Calculations on Hg3S2Te (space group Imm2) with PET-OMAD-S (machine-learned potential) yield a formation energy of -0.15 eV/atom.
Calculations on ScAgAl (space group P-6m2) with vdW-DF3-opt1 yield a formation energy of -0.42 eV/atom.
Calculations on Mg2PdNi (space group P4/mmm) with vdW-DF2 (remark: doubtful: it relaxed to a cell whose proportions differ from the given one's by over 8%) yield a formation energy of -0.54 eV/atom.
Calculations on WRu (space group P4/nmm) with r²SCAN yield a formation energy of 0.15 eV/atom.
Calculations on Hg3STe2 (space group Cc) with optB86b-vdW (remark: doubtful: it includes the strain energy of another functional's geometry) yield a formation energy of -0.10 eV/atom.
With OFR2, we obtain for Rh7Al (space group Fm-3m) a formation energy of -0.26 eV/atom.
Calculations on lithium tetraselenophosphate (space group P-43m) with HSE06 yield a formation energy of -0.90 eV/atom.
Calculations on NaIrS2 (space group R-3m) with LDA yield a formation energy of -0.82 eV/atom.
With r²SCAN, we obtain for ScWO4 (space group Cmmm) a formation energy of -2.85 eV/atom.
Calculations on BaRu2SiP (space group I4mm) with AM05 yield a formation energy of -0.77 eV/atom.
Calculations on Al2SiS (space group I-42d) with LDA (remark: doubtful: it includes the strain energy of another functional's geometry) yield a formation energy of -0.40 eV/atom.
Calculations on Zr3NbZn2 (space group P4/mmm) with r²SCAN yield a formation energy of -0.18 eV/atom.
With r2SCAN+SOC, we obtain for ZnSiBi2 (space group I-42d) a formation energy of 0.23 eV/atom.
With MS0, we obtain for Rb2SnHg2Te4 (space group C2/m) a formation energy of -0.57 eV/atom.
With PBEsol, we obtain for AgMn2InTe4 (space group I-42m) a formation energy of -0.09 eV/atom.
Calculations on Au4CuGa (space group Cmmm) with SCAN+rVV10 (remark: doubtful: it includes the strain energy of another functional's geometry) yield a formation energy of -0.11 eV/atom.